[r2SCAN] CoIrNi4Zn2C2 (I4/mmm): enthalpy of formation = -0.02 eV per atom
[GAM] CsMg3ZnPAs2 (Pmm2): enthalpy of formation = -0.15 eV per atom
[r2SCAN+D3(BJ)] C18H10Cl2N2 (P21/c): enthalpy of formation = -0.08 eV per atom
[optB88-vdW] Ti5Zn2Al (I4/mmm) (remark: doubtful: it includes the strain energy of another functional's geometry): enthalpy of formation = -0.26 eV per atom
[PET-OMat-S (machine-learned potential)] Ti2NbAl5 (I4/mmm): enthalpy of formation = -0.38 eV per atom
[AM05] CoNiCu4Al4 (Cm) (remark: doubtful: it includes the strain energy of another functional's geometry): enthalpy of formation = -0.19 eV per atom
[PBEsol] Hf4AlCN4 (I4mm): enthalpy of formation = -1.60 eV per atom
[GAM] CuCd2AlTe4 (I-42m): enthalpy of formation = -0.18 eV per atom
[PET-OMat-S (machine-learned potential)] Cr2HgN (Pmmn): enthalpy of formation = -0.09 eV per atom
[PBEsol] HfWSiGe (P21/m): enthalpy of formation = -0.29 eV per atom
[r2SCAN+rVV10] Sc3Hf2TaIr6 (Cmmm): enthalpy of formation = -0.95 eV per atom
[PBEsol] Ni3Al5 (C2/m): enthalpy of formation = -0.43 eV per atom
[HSE06] KGeO (I4/mmm) (remark: doubtful: it includes the strain energy of another functional's geometry): enthalpy of formation = -0.84 eV per atom
[SCAN] BeSrCaFeO6 (F-43m) (remark: doubtful: it includes the strain energy of another functional's geometry): enthalpy of formation = -1.57 eV per atom
[HSE06] MgCdHg2S4 (P3m1): enthalpy of formation = -0.68 eV per atom
[PET-OMat-S (machine-learned potential)] Ba4PtNi (C2/m): enthalpy of formation = -0.28 eV per atom